Calculated properties

Zn2LaSi2 (space group P4/mmm) | PET-OMAD-S (machine-learned potential) | shear modulus (Hill average) 38.02 GPa | Young's modulus (Hill average) 98.93 GPa | elastic constant C11 131.2 GPa | elastic constant C12 63.63 GPa | elastic constant C13 52.47 GPa | elastic constant C33 146.8 GPa
HfTa2Si2 (space group P4/mbm) | MACE-MPA-0 (machine-learned potential) | shear modulus (Hill average) 115.5 GPa | Young's modulus (Hill average) 286.6 GPa | elastic constant C11 321.4 GPa | elastic constant C12 96.43 GPa | elastic constant C13 130.0 GPa | elastic constant C33 298.9 GPa
VSnO4 (space group Pmc21) | CHGNet 0.3.0 (machine-learned potential) | shear modulus (Hill average) 26.25 GPa | Young's modulus (Hill average) 69.94 GPa | Poisson's ratio (Hill average) 0.332 | longitudinal speed of sound in a polycrystal 4.511 km/s | transverse speed of sound in a polycrystal 2.260 km/s | elastic Debye temperature 324.5 K
Co2Pd2Pt (space group I4mm) | EAM (force field) | shear modulus (Hill average) 60.05 GPa | Young's modulus (Hill average) 164.3 GPa | elastic constant C11 313.7 GPa | elastic constant C12 149.0 GPa | elastic constant C13 186.0 GPa | elastic constant C33 217.4 GPa
Hf4CoGa3 (space group Pmm2) | PET-OMat-S (machine-learned potential) | shear modulus (Hill average) 50.16 GPa | Young's modulus (Hill average) 133.0 GPa | Poisson's ratio (Hill average) 0.325 | longitudinal speed of sound in a polycrystal 4.151 km/s | transverse speed of sound in a polycrystal 2.112 km/s | elastic Debye temperature 268.2 K
TlSbF6 (space group R-3) | PET-MAD-S 1.6 (machine-learned potential) | shear modulus (Hill average) 10.38 GPa | Young's modulus (Hill average) 26.36 GPa | energy relative to the R-3m structure -6.24 meV/atom | Poisson's ratio (Hill average) 0.270 | longitudinal speed of sound in a polycrystal 2.415 km/s | transverse speed of sound in a polycrystal 1.355 km/s
Ta3Mo2Rh (space group P4/mmm) | SevenNet-l3i5 (machine-learned potential) | shear modulus (Hill average) 43.33 GPa | Young's modulus (Hill average) 122.5 GPa | elastic constant C11 274.5 GPa | elastic constant C12 212.4 GPa | elastic constant C13 216.9 GPa | elastic constant C33 274.8 GPa
TaZrCoSi2 (space group C2/m) | PET-OMat-S (machine-learned potential) | shear modulus (Hill average) 105.9 GPa | Young's modulus (Hill average) 265.3 GPa | Poisson's ratio (Hill average) 0.252 | longitudinal speed of sound in a polycrystal 6.120 km/s | transverse speed of sound in a polycrystal 3.523 km/s | elastic Debye temperature 471.6 K
Zr6AuSn (space group Pm-3) | PET-OMAD-S (machine-learned potential) | shear modulus (Hill average) 49.82 GPa | Young's modulus (Hill average) 129.7 GPa | elastic constant C11 206.0 GPa | elastic constant C12 60.85 GPa | elastic constant C44 38.57 GPa | Poisson's ratio (Hill average) 0.302
ordered Cd0.8Zn0.2S (space group R3m) | PET-MAD-S 1.6 (machine-learned potential) | shear modulus (Hill average) 16.86 GPa | Young's modulus (Hill average) 46.34 GPa | elastic constant C11 86.93 GPa | elastic constant C12 47.86 GPa | elastic constant C13 44.96 GPa | elastic constant C33 104.5 GPa
CoIrF6 (space group P-3) | PET-OMat-S (machine-learned potential) | shear modulus (Hill average) 25.16 GPa | Young's modulus (Hill average) 59.89 GPa | highest zone-centre vibration of the computed cell 586.9 cm⁻¹ | energy relative to the R-3 order 79.05 meV/atom | Poisson's ratio (Hill average) 0.190 | longitudinal speed of sound in a polycrystal 3.362 km/s
Rb5CuBiAs (space group R3m) | SevenNet-l3i5 (machine-learned potential) | shear modulus (Hill average) 2.25 GPa | Young's modulus (Hill average) 6.42 GPa | elastic constant C11 19.98 GPa | elastic constant C12 14.40 GPa | elastic constant C13 7.99 GPa | elastic constant C33 26.50 GPa
CsClF (space group I4/mmm) | SevenNet-0 (machine-learned potential) | shear modulus (Hill average) 4.11 GPa | Young's modulus (Hill average) 11.24 GPa | elastic constant C11 20.23 GPa | elastic constant C12 10.40 GPa | elastic constant C13 8.82 GPa | elastic constant C33 32.46 GPa
Zr2SnP (space group P63/mmc) | PET-OMat-S (machine-learned potential) | shear modulus (Hill average) 41.50 GPa | Young's modulus (Hill average) 109.8 GPa | elastic constant C11 128.2 GPa | elastic constant C12 80.96 GPa | elastic constant C13 90.54 GPa | elastic constant C33 163.6 GPa
In2TeS4 (space group C2/m) | r2SCAN+D3(BJ) | shear modulus (Hill average) 12.03 GPa | Young's modulus (Hill average) 30.13 GPa | Poisson's ratio (Hill average) 0.252
Ta8N (space group P42/mnm) | PET-OMat-S (machine-learned potential) | shear modulus (Hill average) 68.84 GPa | Young's modulus (Hill average) 186.0 GPa | elastic constant C11 307.6 GPa | elastic constant C12 144.6 GPa | elastic constant C13 169.2 GPa | elastic constant C33 288.5 GPa